Simulation summary

crystal; case; functional; remark; result
ferroelectric orthorhombic HfO2; F–Mg complex (F_O–Mg_Hf); HSE06; "the host may rearrange around F_O–Mg_Hf(+1); the host may rearrange around Mg_Hf(0)"; E_bind (> 0 is attractive) for F_O^+1 + Mg_Hf^0 → (F_O–Mg_Hf)^+1 0.67 eV
monoclinic ZrO2; Mg–vacancy complex (Mg_Zr–Va_O); HSE06; -; "E_bind (> 0 is attractive) for Fermi energy at mid-gap 1.54 eV; E_bind (> 0 is attractive) for Fermi energy at the conduction band edge -0.21 eV; E_bind (> 0 is attractive) for neutral pair from neutral constituents 6.51 eV"
α-quartz SiO2; C–F complex (C_O–F_O); PBE0; C_O–F_O(0) has rearranged away from the named sites; E_bind (> 0 is attractive) for C_O^-1 + F_O^+1 → (C_O–F_O)^0 4.23 eV
beta-Ga2O3; Al–vacancy complex (Al_Ga–Va_Ga); r²SCAN; "the host may rearrange around Al_Ga–v_Ga(-2); Al_Ga–v_Ga can rearrange into a lower defect; the host may rearrange around v_Ga(-2); v_Ga can rearrange into a lower defect"; E_bind (> 0 is attractive) for Al_Ga^0 + Va_Ga^-2 → (Al_Ga–Va_Ga)^-2 0.05 eV
4H-SiC; C-on-Si antisite defect complexed with vanadium replacing Si; HSE06; -; "E_bind (> 0 is attractive) for C_Si^0 + V_Si^+1 → (C_Si–V_Si)^+1 0.06 eV; E_bind (> 0 is attractive) for C_Si^0 + V_Si^0 → (C_Si–V_Si)^0 0.21 eV; E_bind (> 0 is attractive) for C_Si^0 + V_Si^-1 → (C_Si–V_Si)^-1 0.13 eV"